Computed values

When a Zn atom (neighbours O at 2.02, 2.03, 2.05, 2.08 and 2.12 Å; nearest metal Zn at 2.92 Å; 3.69 Å from the defect) at interstitial H (charge +1; as a hydroxyl; nearest metals In at 2.7 Å, Zn at 2.7 Å, In at 2.8 Å, In at 2.9 Å and In at 3.2 Å) in amorphous indium zinc oxide with an atomic In:Zn ratio of 5:1 is calculated with LAK ΔSCF on r2SCAN geometries (remark: not checked against measurements; a learned potential made the glass; includes a lasting rearrangement of the glass; without the cell's charged background, about 0.2 eV higher per unit of positive charge), the Zn 2p core-level binding energy shift relative to the Zn average in the defect-free film is -0.37 eV.
When the nearest metal to an H on metal at interstitial H (charge -1) in amorphous indium zinc oxide with an atomic In:Zn ratio of 1:3 is calculated with HSE06 ΔSCF on r2SCAN geometries (remark: not checked against measurements; a learned potential made the glass; without the cell's charged background, about 0.2 eV higher per unit of positive charge; some sites may ionize in a larger cell; some sites aren't minima in HSE06; some sites include a lasting rearrangement of the glass; most sites probably have a lower form), the ΔE_B(Zn 2p) relative to the Zn average in the defect-free film (mean of 26 sites where the atom is Zn) is 0.06 eV, the Zn 2p BE shift vs. the defect-free film's Zn mean (lowest of 26 Zn sites) is -0.79 eV, the XPS binding-energy shift of Zn 2p from the zinc average in the defect-free film (highest value among 26 sites where the probed atom is Zn) is 0.39 eV, the site-averaged zinc 2p core-electron binding energy shift (ΔCEBE) for the 20 sites bonded to 3 oxygen and 1 hydrogen atoms, relative to the zinc mean in the defect-free film is 0.15 eV and the site-averaged zinc 2p core-electron binding energy shift (ΔCEBE) for the 5 sites bonded to 4 oxygen and 1 hydrogen atoms, relative to the zinc mean in the defect-free film is -0.22 eV.
We ran HSE06 ΔSCF on r2SCAN geometries on a Zn atom (with a share of the trapped electrons; neighbours O at 2.02, 2.04 and 2.04 Å; nearest metal In at 2.57 Å; 2.3 Å from the defect) at interstitial H (charge -1; as a hydroxyl; nearest metals Zn at 2.3 Å, Ga at 2.3 Å, In at 2.5 Å, Ga at 2.8 Å and Ga at 3.0 Å) in amorphous indium gallium zinc oxide with an atomic ratio of In:Ga:Zn = 1:4:1 (remark: not checked against measurements; a learned potential made the glass; metals trap two of the electrons, and in HSE06 such forms are almost never as stable as charge +1; without the cell's charged background, about 0.2 eV higher per unit of positive charge) and found that its Zn 2p core-level binding energy shift relative to the Zn average in the defect-free film is 0.02 eV.
We ran LAK ΔSCF on r2SCAN geometries on a Zn atom (neighbours O at 1.91, 1.98, 2.00 and 2.04 Å; nearest metal Ga at 3.11 Å; 2.27 Å from the defect) at interstitial H (charge +1; as a hydroxyl; nearest metals Zn at 2.3 Å, Ga at 2.3 Å, Zn at 2.4 Å, Ga at 2.6 Å and Ga at 2.6 Å) in amorphous gallium zinc oxide with an atomic Ga:Zn ratio of 1:1 (remark: not checked against measurements; a learned potential made the glass; without the cell's charged background, about 0.2 eV higher per unit of positive charge) and found that its Zn 2p core-level binding energy shift relative to the Zn average in the defect-free film is 0.12 eV.
When the S_{O}-Zn_{Ga} associate in beta-Ga2O3 [C2/m] (charge +3, on the Ga site with 6 O at 1.94 to 2.08 Å and the O site with 4 Ga at 1.87 to 2.07 Å, atom: Zn with 4 O at 1.86 to 2.23 Å and 1 S at 2.31 Å, part of the defect) is calculated with PBEsol ΔSCF on r2SCAN geometries (remark: such values missed their lab check, which had only other elements), the Zn 2p binding energy minus that of zinc substituting for gallium in charge state -1 is 2.18 eV.
When a Zn atom (with a share of the trapped electrons; neighbours O at 1.95, 2.00 and 2.07 Å; nearest metal Ga at 2.41 Å; 4.01 Å from the defect) at interstitial H (charge -1; as a hydroxyl; nearest metals Zn at 2.2 Å, Zn at 2.4 Å, Zn at 2.4 Å, Zn at 2.5 Å and Zn at 2.6 Å) in amorphous Ga-Zn oxide (Ga:Zn = 1:2) is calculated with LAK ΔSCF on r2SCAN geometries (remark: not checked against measurements; a learned potential made the glass; metals trap two of the electrons, and in HSE06 such forms are almost never as stable as charge +1; includes a lasting rearrangement of the glass; without the cell's charged background, about 0.2 eV higher per unit of positive charge), the Zn 2p core-level binding energy shift relative to the Zn average in the defect-free film is -0.40 eV.
We ran LAK ΔSCF on r2SCAN geometries on a Zn atom (neighbours O at 1.92, 2.09 and 2.15 Å; H at 1.62 Å; nearest metal Ga at 2.85 Å; 1.62 Å from the defect) at an O vacancy holding one H (charge -1; as H on metal; the missing O was bonded to 3 In and 1 Zn; nearest metals In at 2.1 Å, Zn at 2.3 Å, In at 2.4 Å, In at 2.4 Å and In at 3.1 Å) in amorphous indium gallium zinc oxide with an atomic ratio of In:Ga:Zn = 1:3:6 (remark: not checked against measurements; a learned potential made the glass; it may ionize in a larger cell; metals trap two of the electrons, and in HSE06 such forms are almost never as stable as charge +1; without the cell's charged background, about 0.2 eV higher per unit of positive charge) and found that its Zn 2p core-level binding energy shift relative to the Zn average in the defect-free film is 0.35 eV.
When a Zn atom (neighbours O at 1.92, 1.95, 1.95 and 1.96 Å; nearest metal Zn at 2.78 Å) in amorphous gallium zinc oxide with an atomic Ga:Zn ratio of 2:1 (melt-quench model no. 7, without defects) is calculated with r2SCAN ΔSCF (remark: not checked against measurements; a learned potential made the glass), the Zn 2p core-level binding energy shift relative to the Zn average in the defect-free film is 0.08 eV.
When a Zn atom (neighbours O at 2.03, 2.06, 2.09, 2.12 and 2.22 Å; nearest metal In at 3.07 Å) in amorphous In-Ga-Zn oxide (In:Ga:Zn = 3:1:1) (defect-free, quenched sample 6) is calculated with HSE06 ΔSCF on r2SCAN geometries (remark: not checked against measurements; a learned potential made the glass), the Zn 2p core-level binding energy shift relative to the Zn average in the defect-free film is 0.13 eV.
When the nearest metal to an H on metal at an O vacancy holding two H (charge 0) in amorphous indium gallium zinc oxide with an atomic ratio of In:Ga:Zn = 1:1:2 is calculated with LAK ΔSCF on r2SCAN geometries (remark: not checked against measurements; a learned potential made the glass; some sites include a lasting rearrangement of the glass), the XPS binding-energy shift of Zn 2p from the zinc average in the defect-free film (highest value among 7 sites where the probed atom is Zn) is 0.44 eV and the 1-sigma scatter of the Zn 2p core-electron binding energy shift (ΔCEBE) across 7 sites where the atom concerned is zinc is 0.38 eV.
We ran HSE06 ΔSCF on r2SCAN geometries on a Zn atom (neighbours O at 1.85, 1.89 and 1.98 Å; nearest metal Zn at 2.91 Å; 2.8 Å from the defect) at interstitial H (charge +1; as a hydroxyl; nearest metals Zn at 2.3 Å, In at 2.7 Å, Zn at 2.8 Å, In at 2.9 Å and Zn at 3.0 Å) in amorphous In-Zn oxide (In:Zn = 1:2) (remark: not checked against measurements; a learned potential made the glass; includes a lasting rearrangement of the glass; without the cell's charged background, about 0.2 eV higher per unit of positive charge) and found that its Zn 2p core-level binding energy shift relative to the Zn average in the defect-free film is 0.51 eV.
When a Zn atom (bonded to 3 O at 1.90 to 2.07 Å and 1 N at 2.00 Å; bonded to the added N; 1.1 Å into the amorphous InGaZnO4 from the interface) at an O vacancy with added N (charge -1; at the interface) in a stack of a-SiO2 on a-InGaZnO4 is calculated with PBEsol ΔSCF on HSE06 geometries (remark: atoms' shifts narrowly missed their lab check; one small model of the interface; includes a wider rearrangement of the stack), the Zn 2p CLS vs. the same atom with the defect absent is -0.31 eV, the initial-state Zn 2p binding energy shift relative to the same atom in the defect-free structure is -0.04 eV and the core-hole screening contribution to the Zn 2p shift with respect to the same atom in the absence of the defect is -0.27 eV.
We ran LAK ΔSCF on r2SCAN geometries on a Zn atom (neighbours O at 1.97, 1.99 and 2.06 Å; H at 1.63 Å; nearest metal Zn at 2.81 Å; 1.63 Å from the defect) at interstitial H (charge -1; as H on metal; nearest metals Zn at 1.6 Å, Zn at 1.7 Å, Zn at 2.8 Å, Zn at 2.8 Å and Ga at 3.0 Å) in amorphous indium gallium zinc oxide with an atomic ratio of In:Ga:Zn = 2:1:3 (remark: not checked against measurements; a learned potential made the glass; usually not the lowest form at this charge; without the cell's charged background, about 0.2 eV higher per unit of positive charge) and found that its Zn 2p core-level binding energy shift relative to the Zn average in the defect-free film is 0.18 eV.
We ran LAK ΔSCF on r2SCAN geometries on a Zn atom (neighbours O at 1.89, 1.92, 2.01 and 2.05 Å; nearest metal In at 2.87 Å) in amorphous indium gallium zinc oxide with an atomic ratio of In:Ga:Zn = 2:1:2 (melt-quench model no. 6, without defects) (remark: not checked against measurements; a learned potential made the glass) and found that its Zn 2p core-level binding energy shift relative to the Zn average in the defect-free film is -0.02 eV.
When a Zn atom (neighbours O at 1.93, 1.93 and 1.95 Å; H at 1.68 Å; nearest metal In at 3.15 Å; 1.68 Å from the defect) at interstitial H (charge -1; as H on metal; nearest metals Zn at 1.7 Å, In at 1.9 Å, Zn at 2.2 Å, Zn at 3.3 Å and In at 3.5 Å) in amorphous indium gallium zinc oxide with an atomic ratio of In:Ga:Zn = 5:1:6 is calculated with LAK ΔSCF on r2SCAN geometries (remark: not checked against measurements; a learned potential made the glass; usually not the lowest form at this charge; without the cell's charged background, about 0.2 eV higher per unit of positive charge), the Zn 2p core-level binding energy shift relative to the Zn average in the defect-free film is -0.22 eV.
When a Zn atom (with a share of the trapped electrons; neighbours O at 1.95, 1.97 and 2.00 Å; nearest metal In at 2.64 Å; 5.17 Å from the defect) at interstitial H (charge -1; as a hydroxyl; nearest metals In at 2.6 Å, In at 2.6 Å, Ga at 2.7 Å, Ga at 2.8 Å and Ga at 3.0 Å) in amorphous In-Ga-Zn oxide (In:Ga:Zn = 1:2:1) is calculated with LAK ΔSCF on r2SCAN geometries (remark: not checked against measurements; a learned potential made the glass; metals trap two of the electrons, and in HSE06 such forms are almost never as stable as charge +1; includes a lasting rearrangement of the glass; without the cell's charged background, about 0.2 eV higher per unit of positive charge), the Zn 2p core-level binding energy shift relative to the Zn average in the defect-free film is 0.08 eV.